Simulation summary

formula; symmetry; system; theory; volume [Å³/atom]
orthorhombic KCO₂H; Cmcm; -; vdW-DF-cx; 13.6
monoclinic C₁₂H₁₂S₄; C2/m; at 4.5 GPa; r2SCAN+D3(BJ); 9.0